NiAl₂ in P-3m1, No. 164; r²SCAN; phonon-limited basal-plane resistivity at 300 K: 6.585 micro-ohm cm; ρ_ph(300 K) along c: 6.348 micro-ohm cm; λ_e-ph: 0.252; conduction-electron mean free path at 300 K: 16.43 nm
PbSnSeTe in R3m, No. 160; DFT-LDA; cell volume per atom: 28.7 Å³/atom
ZrRuCoSi₂ in I-4m2, No. 119; r²SCAN; E_form: -0.78 eV atom⁻¹
zincblende zinc sulfide, uniaxially strained by -3% along [001]; GGA-PBEsol; electron effective mass: 0.17 m₀; vs experiment: unstrained ZnS (zincblende, F-43m): electron mass 0.3 m_e (298 K)
ordered Zr₀.₅Ti₀.₅N in R3m, No. 160; r²SCAN; E_form: -1.59 eV atom⁻¹
beta′-MgAg, at a pressure of 15 GPa; GGA-PBE; calculated E_g: 0.00 eV; vs experiment: MgAg (Pm-3m) at ambient pressure: band gap 0 eV (metallic, no gap)
scandium trialuminide in Pm-3m, No. 221, constrained to the RhAl₃ lattice; GGA-PBEsol; N(E) within ~0.2 eV of E_F: 0.258 states/eV per atom; Hill-averaged shear modulus G_H: 121.1 GPa; E_VRH: 294.9 GPa; c11: 311.5 GPa; c12: 105.2 GPa; c44: 134.8 GPa; vs experiment: unstrained ScAl3 (L1_2, Pm-3m): shear modulus 68 GPa (298 K), Young's modulus 166 GPa (298 K)
TiAl2 in P-3m1; r²SCAN; product of resistivity and electron mean free path in the ab plane: 7.213 10⁻¹⁶ Ω m²; ρ_0 × λ (∥ c): 10.16 10⁻¹⁶ Ω m²